| formula | symmetry | theory | result |
|---|---|---|---|
| V2NiRh5 | I4/mmm | r2SCAN | ħω_p (intraband, unscreened) 4.82 eV; lowest of the three principal unscreened plasma energies 4.59 eV; energy of the lowest plasmon mode 9.53 eV; LSPR quality factor −ε′/ε″ (λ = 633 nm) 0.26; percentage of solar radiation absorbed by an opaque slab 27 %; light transmittance τ_v of a 10 nm layer 6 % |
| ScZr12Al3 | #123 | r2SCAN | ħω_p (intraband, unscreened) 2.80 eV; lowest of the three principal unscreened plasma energies 2.30 eV; energy of the lowest plasmon mode 16.06 eV; LSPR quality factor −ε′/ε″ (λ = 633 nm) 0.18; percentage of solar radiation absorbed by an opaque slab 37 %; light transmittance τ_v of a 10 nm layer 21 % |
| Sr2UNpN6 | #12 | r2SCAN | ħω_p (intraband, unscreened) 2.69 eV; lowest of the three principal unscreened plasma energies 1.95 eV; energy of the lowest plasmon mode 1.05 eV; width Δ(ħω) of the transparency band above the plasmon 0.37 eV; percentage of solar radiation absorbed by an opaque slab 66 %; light transmittance τ_v of a 10 nm layer 42 % |
| Pt2CuIn4 | #166 | r2SCAN | ħω_p (intraband, unscreened) 6.73 eV; lowest of the three principal unscreened plasma energies 6.18 eV; energy of the lowest plasmon mode 11.80 eV; LSPR quality factor −ε′/ε″ (λ = 633 nm) 1.0; percentage of solar radiation absorbed by an opaque slab 25 %; light transmittance τ_v of a 10 nm layer 33 % |
| Ca3In3Ga8 | Immm | r2SCAN | ħω_p (intraband, unscreened) 4.96 eV; lowest of the three principal unscreened plasma energies 3.83 eV; energy of the lowest plasmon mode 12.67 eV; LSPR quality factor −ε′/ε″ (λ = 633 nm) 0.23; percentage of solar radiation absorbed by an opaque slab 31 %; light transmittance τ_v of a 10 nm layer 15 % |
| PtAu5 | #65 | r2SCAN | ħω_p (intraband, unscreened) 7.71 eV; lowest of the three principal unscreened plasma energies 7.48 eV; LSPR quality factor −ε′/ε″ (λ = 633 nm) 0.69; percentage of solar radiation absorbed by an opaque slab 29 %; light transmittance τ_v of a 10 nm layer 32 %; width of the photon-energy range with hyperbolic dispersion 0.00 eV |
| Hf2NiAl8 | #123 | r2SCAN | ħω_p (intraband, unscreened) 4.71 eV; lowest of the three principal unscreened plasma energies 3.33 eV; energy of the lowest plasmon mode 16.91 eV; percentage of solar radiation absorbed by an opaque slab 38 %; light transmittance τ_v of a 10 nm layer 24 %; width of the photon-energy range with hyperbolic dispersion 0.00 eV |
| PbLa3I3 | #214 | r2SCAN+rVV10 | ħω_p (intraband, unscreened) 1.64 eV; energy of the lowest plasmon mode 1.27 eV; width Δ(ħω) of the transparency band above the plasmon 0.00 eV; percentage of solar radiation absorbed by an opaque slab 67 %; light transmittance τ_v of a 10 nm layer 57 %; mean imaginary dielectric constant ε₂ due to interband transitions at wavelengths of 800 to 2500 nm 11 |